CoNi2In3 (P4/mmm, No. 123)
functional: HSE06 hybrid DFT
volume: 15.5 Å³/atom